First-principles data

rev-vdW-DF2 run on F adatom on Rh(111) precovered with 4.0 I atoms per nm², lateral cell area: 1.01 nm² finished: net atoms-in-molecules (AIM) charge of the adsorbate = -0.64 e, work function change upon adsorption, ΔΦ = 0.22 eV, upper end of the adsorbate's harmonic vibrational spectrum = 418 cm-1
RPBE run on diffusion of the Al vacancy along the coincidence interface of Al3Sc(111) with Ru(0001), coincidence lattice with 3:13 surface cells, θ = 16.1°, ε(Ru) = 2.7%, 2.7% (remark: the same calculation in r2SCAN missed its lab check; an idealized interface) finished: migration energy along [10-1] = 0.63 eV, migration energy along [-12-1] = 0.63 eV, migration barrier along the easiest direction, referenced to bulk = -0.28 eV, migration barrier in the easiest direction minus the bulk's, plus the segregation energy = -0.32 eV
r2SCAN+rVV10 run on amorphous Al2O3 surface with OH at an areal density of 7.2 nm⁻², surface O atom (bonded to H and Al, and to Al of the adsorbate; 0.2 Å below the adsorbate-free surface's top heavy atom) beside reacted AlMe3 (split into C2H6Al (on O) and CH3 (on Al)), at a coverage of 0.90/nm² (remark: one small patch, and a learned potential made the glass; the surface is metastable, as it has a lower form; other products may be lower) finished: length of the O–H bond = 0.96 Å, length of the O–Al bond = 1.81 Å, O–Al bond length to the adsorbate = 1.89 Å
r2SCAN on PBEsol geometries run on IrSi [Pnma], randomly placed Ir atoms on Si sites, 3.0 per 100 lattice sites, or 6% of the Si sites (remark: a cell changed shape, which a film might not allow) finished: approximate Si share of the projected DOS at the Fermi level = 9 %, approximate Ir share of the projected DOS at the Fermi level = 91 %
DFT-r2SCAN run on amorphous InGaZnO4, In atom (bonded to 6 O; 3.64 Å from the defect) at an O vacancy holding one H (charge -1; as H on metal; the missing O was bonded to 2 In and 1 Zn; nearest metals In at 1.9 Å, Zn at 2.2 Å, In at 2.2 Å, Ga at 3.3 Å and Ga at 3.6 Å) (remark: not checked against measurements; a learned potential made the glass; it may ionize in a larger cell; metals trap two of the electrons, and in HSE06 such forms are almost never as stable as charge +1; includes a lasting rearrangement of the glass; without the cell's charged background, about 0.2 eV higher per unit of positive charge; with the core hole its sign may differ) finished: In 1s binding energy shift without final-state effects, relative to the In average in the defect-free film = 0.14 eV, defect-induced initial-state shift in the In 1s binding energy of the same atom = 0.14 eV
r2SCAN on HSE06 geometries run on GaN, copper on the gallium site (Cu(Ga)), charge -1, spin 1/2, about Cs symmetry, nucleus: Ga with 4 N at 1.90 to 1.96 Å, 3.17 Å from the atom with the most spin, mean of 2 alike finished: ⁶⁹Ga quadrupole coupling constant = -14.9 MHz, N↑ − N↓ in the atom's Voronoi cell = -0.001 electrons
HSE06 ΔSCF run on SiO2 on Si0.75Ge0.25(001) strained to Si, O atom (bonded to 2 Si at 1.62 to 1.64 Å with an angle of 132°; 3.1 Å from the defect's centre; 2.9 Å into the amorphous SiO2 from the interface) at an O vacancy (charge 0; 0.2 Å into the Si0.75Ge0.25 from the interface) in a stack (remark: atoms' shifts narrowly missed their lab check; one small model of the interface; the alloy is an ordered stand-in) finished: O 1s chemical shift from the average binding energy in the bulk-like region of the amorphous SiO2 in the absence of the defect = -0.15 eV
r2SCAN+rVV10 run on AlCl3/monolayer MoS2, freestanding, intact molecule, surface coverage 0.72 nm^-2 finished: energy cost of deforming the surface to its adsorbed geometry = 0.03 eV, deformation energy of the adsorbate = 0.30 eV, adsorbate-surface interaction energy relative to the deformed fragments = -1.08 eV, E_ads,nl (nonlocal dispersion part of the adsorption energy) = -0.36 eV, change in zero-point energy upon adsorption = 0.02 eV, highest normal-mode wavenumber of the adsorbate in the harmonic approximation = 568 cm-1
r2SCAN+rVV10//rev-vdW-DF2 run on the reaction HCl* → Cl* + H* on Si-terminated C49-TiSi2(021) (axes a < c < b) (remark: not checked against measurements) finished: reaction energy E_rxn, non-interacting separate adsorbates = -1.87 eV
ωB97M-V//r2SCAN+rVV10 run on a-HfO2 slab with 6.7 surface OH per nm², reaction C6H15OSi* + H* → C6H16OSi at a full inhibitor layer of butyl(dimethylamino)dimethylsilane (bound by SiMe2(nBu)(NMe2) + H* → SiC6H15* + C2H7N; 2.5 per nm²), slab cell with a surface area of 1.19 nm² (remark: r2SCAN+rVV10 missed its lab check on layers' densities and losses; one patch of a glass that a learned potential made; other bonds change too) finished: reaction energy after desorption of the gaseous product = 1.87 eV, desorption energy of the gaseous by-product = 1.62 eV
RPBE//rev-vdW-DF2 run on surface reaction CH3OH_ads → CH3_ads + OH_ads on NbSi2(10-12), Si termination (remark: not checked against measurements) finished: reaction energy E_rxn, non-interacting separate adsorbates = -1.70 eV
transition-state theory on HSE06-D3(BJ)//r2SCAN+rVV10 run on amorphous SiO2 with 4.1 OH per nm², Mo(CO)6 adsorbed on a full inhibitor layer of bis(dimethylamino)dimethylsilane (bound by SiMe2(NMe2)2 + H* → SiC4H12N* + C2H7N; 2.1 per nm²), 1.45 nm² cell, gas at 10 Pa (remark: not checked against measurements; one patch of a glass that a learned potential made; the slab has a lower form; with estimated vibrations) finished: log10 of the equilibrium fractional coverage by the intact molecule at 250 °C, ignoring reactions = -7.6
HISS run on oxygen interstitial (O_i) in a-In-Ga-Zn-O with In:Ga:Zn = 4:2:3, at a site where it rests at charge 0 as a peroxide ion, with O bonded to Ga at 1.96 Å, In at 2.19 Å, and O bonded to In at 2.09 Å, Zn at 2.19 Å, In at 2.64 Å, Fermi level at the conduction band minimum, against ½O2 (remark: a learned potential made the glass; not checked against measurements, and a related check on crystals missed; a single hole may be bound too weakly; one site in one model; includes a lasting rearrangement of the glass) finished: energy required to form the defect in charge state -1 = -0.05 eV
DFT-PBEsol run on indium- and yttrium-codoped wurtzite AlN, with 16.7% and 16.7% of cation sites occupied, respectively, stress-free, Al32In8Y8N48 SQS supercell, one configuration finished: stiffened longitudinal acoustic velocity along c = 7.95 km/s
r2SCAN + transition-state theory with a kT/h prefactor run on near-interface regular oxygen atom, a-Al2O3 on a-InGa3Zn2O8, 0.7 Å into the amorphous Al2O3 from interface 1, total charge +1, reaction: O-H → H on another O, sought towards the channel's middle (remark: one path at one site in one model; the reactants have a lower arrangement; not checked against measurements) finished: log₁₀ of the forward reaction rate (s⁻¹) including zero-point energy at 125 °C = 10.5, log₁₀ of the forward reaction rate (s⁻¹) including zero-point energy at 400 °C = 11.7
harmonic transition-state theory on RPBE//rev-vdW-DF2 run on reaction NH2* + NH* → NH3* + N* on N/Ti-terminated TiN(100) (remark: a lower minimum than the products' lies just after the saddle) finished: log10 of the backward rate constant in site⁻¹ s⁻¹ at 300 °C and unit coverages = 10.8
DFT-r2SCAN run on w-AlN:Sc with Sc at 41.7% of cation sites, filling adjacent (0001) cation layers successively, no applied stress, Al28Sc20N48 supercell, polarization reversed uniformly by way of the layered hexagonal phase (remark: not checked against measurements) finished: polarisation switching barrier = 59.4 meV per formula unit, ΔE between final and initial polarization states, E_final − E_initial, with dopants kept on their original sites = -8.0 meV per formula unit
LAK run on LiCa2Si3 [Pnnm], r2SCAN structure, axes c < a < b finished: ρλ along the a axis at constant λ = 69.8 ×10⁻¹⁶ Ω m², ρλ along the b axis at constant λ = 798 ×10⁻¹⁶ Ω m², ρλ along the c axis at constant λ = 18.8 ×10⁻¹⁶ Ω m², ρλ product (constant mean free path, from the direction-averaged conductivity) = 43.6 ×10⁻¹⁶ Ω m²
HSE06-D3(BJ)//r2SCAN+rVV10 with a ωB97M-V cluster correction run on H-terminated Si(100)-(2×1) with one H per dimer atom, reaction Si-H* + MoO2Cl2 → Si-Cl* + MoHO2Cl (ligand's swap with surface hydrogen), lateral cell area of 1.18 nm² (remark: not checked against measurements) finished: binding energy before reaction (negative if bound) = -0.60 eV, net reaction energy including product desorption, from separated reactants to separated products = 0.31 eV, ΔE_rxn from the separated reactants to the adsorbed products, prior to desorption = -0.31 eV, desorption energy of the gaseous product = 0.61 eV
r2SCAN+rVV10 run on adsorbate-free AlN(10-10), reaction N2H4(g) → N2H3* + H* (dissociative adsorption; N2H3 goes to the Al atom and H to the N atom) at two bonded surface atoms (bare Al and bare N), lateral cell area of 1.23 nm² finished: ΔZPE‡ (transition state minus adsorbed state) = -0.10 eV, zero-point correction to ETS, with the separated reactants as the zero of energy = -0.02 eV, ΔE_ZPE of adsorption, prior to reaction = 0.08 eV, zero-point correction to ΔE_rxn, from the separated reactants to the product = 0.07 eV
RPBE run on lone Mo ad-atom on Ir(110) (remark: the same calculation in r2SCAN+rVV10 missed its lab check on metal adatoms) finished: adatom adsorption energy, E_ads = E(slab+atom) − E(slab) − E(atom) = -5.491 eV
DFT (LDA) run on wurtzite AlN with Sc on 33.3% of the cation sites, (0001) film at -2% biaxial strain, one quasi-random Al32Sc16N48 cell (remark: not checked against measurements) finished: static dielectric tensor component ε11 = ε22 at constant strain (3 ∥ c) = 9.62, c-axis static dielectric constant, strain-clamped = 12.21
DFT-r2SCAN run on non-crystalline In-Ga oxide of metal composition In:Ga = 1:1, Ga atom (with a share of the trapped electrons; neighbours O at 1.92, 1.99, 2.06 and 2.16 Å; nearest metal Ga at 2.56 Å; 1.7 Å from the defect) at an O vacancy (charge 0; the missing O was bonded to 1 In and 2 Ga; nearest metals Ga at 1.7 Å, Ga at 1.7 Å, In at 2.5 Å, In at 2.9 Å and Ga at 3.2 Å) (remark: not checked against measurements; a learned potential made the glass; with the core hole its sign may differ) finished: Ga 1s binding energy shift without final-state effects, relative to the Ga average in the defect-free film = 0.13 eV, defect-induced initial-state shift in the Ga 1s binding energy of the same atom = 0.10 eV
harmonic transition-state theory on RPBE//rev-vdW-DF2 run on decomposition of adsorbed CHCC to adsorbed CH and adsorbed C2 on Al/Ir-terminated IrAl(110) finished: log10 of the forward rate coefficient in s⁻¹ at 200 °C = 4.3, log10 of the forward rate coefficient in s⁻¹ at 300 °C = 5.8, log10 of the forward rate coefficient in s⁻¹ at 400 °C = 6.9, log10 of the backward rate constant in site⁻¹ s⁻¹ at 300 °C and unit coverages = 3.0
DFT-r2SCAN run on In-doped tetragonal (P42/nmc) HfO2 with In on 6.25% of cation sites and compensating vacancies on 1.56% of O sites, stress-free, Hf30In2O63 SQS supercell, one configuration (remark: the same calculation in r2SCAN+rVV10 missed its lab check; the tetragonal cell is distorted, and is tetragonal only on average) finished: ⟨ε^S⟩, static relative permittivity = 30.7, ε_min^S (static, smallest principal value) = 18.9, second-largest principal static permittivity at constant strain = 35.3, largest principal static relative permittivity ε^S = 37.8
scalar-relativistic Hartree-Fock run on isolated neutral O–Xe diatomic system, lowest state found, referenced to the free atoms (remark: not checked against measurements) finished: E_int at R = 1.1 Å = 46.47 eV, E_int at R = 1.2 Å = 28.02 eV, E_int at R = 1.3 Å = 16.97 eV, E_int at R = 1.4 Å = 10.50 eV, E_int at R = 1.5 Å = 6.823 eV, E_int at R = 1.6 Å = 4.831 eV
PBEsol ΔSCF on HSE06 geometries run on amorphous Al2O3 on amorphous SiO2, O atom (bonded to 4 Al at 1.80 to 2.25 Å; 4.6 Å from the defect's centre; 1.3 Å into the amorphous Al2O3 from the interface) at an O vacancy (charge 0; 0.5 Å into the amorphous SiO2 from the interface) in a stack (remark: atoms' shifts narrowly missed their lab check; one small model of the interface) finished: O 1s chemical shift from the average binding energy in the bulk-like region of the amorphous Al2O3 in the absence of the defect = 0.02 eV, initial-state contribution to the O 1s core-level shift relative to the mean line position inside defect-free amorphous Al2O3 = 0.13 eV, ΔBE(O 1s), final-state component, w.r.t. avg. BE inside defect-free a-Al2O3 = -0.11 eV
DFT-r2SCAN run on As dangling-bond defect (two Ga back bonds) in the near-interface region of the Al2O3/GaAs(001) stack with As-terminated GaAs, 0.7 Å into the GaAs from interface 1, the upper As-terminated (001) face of GaAs against Al2O3, total charge 0, reaction: As• + H2 → As-H + H (remark: one path at one site in one model; the released atom ends up bonded, not free; not checked against measurements) finished: ΔEIS vs. DB⁰ + H2(g) = 0.19 eV, reaction energy from isolated reactants to isolated products = 1.79 eV
r2SCAN on HSE06 geometries run on cubic diamond (C), substitutional chlorine (Cl(C)), charge 0, spin 3/2, about C2v symmetry, nucleus: C with 3 C at 1.48 to 1.49 Å and 1 Cl at 2.05 Å, with the most spin, mean of 2 alike (remark: the ground state is unsure; in a test radical the isotropic part was over 25% off the all-electron value) finished: carbon-13 contact hyperfine coupling = 66.3 MHz, b(¹³C) (where A∥ = a + 2b) = 24.8 MHz
binary-encounter-Bethe (BEB) theory on Hartree-Fock orbitals with an ωB97M-V threshold run on gaseous TiF4(C2H4), name: (ethylene)tetrafluorotitanium (remark: not checked against measurements; Hartree-Fock's electronic state may differ from DFT's) finished: total cross section for ionization by electron impact at 100 eV = 10.7 Å², total cross section for ionization by electron impact at 200 eV = 9.64 Å², total cross section for ionization by electron impact at 500 eV = 6.26 Å², total cross section for ionization by electron impact at 1000 eV = 3.96 Å²
PW6B95-D3(BJ)//ωB97X-D3(BJ) run on vapor-phase conversion of RhH(CO)3 into RhH(SiH2Cl)Cl(CO)3 via SiH2Cl2 oxidative addition (remark: the same calculation in ωB97M-V missed its lab check on activation energies) finished: singlet TS enthalpy relative to isolated reactants (T = 298 K) = 60.4 kJ mol⁻¹
DFT-PBEsol run on Si2W [I4/mmm], C11b, (100) biaxial tension, in-plane ε1 = ε2, out-of-plane σ3 = 0 (remark: not checked against measurements; in r2SCAN an instability sets in before the peak) finished: theoretical strength σth under biaxial loading (first maximum of true stress vs. strain) = 31.1 GPa, in-plane equibiaxial strain ΔL/L0 at the stress peak = 11.2 %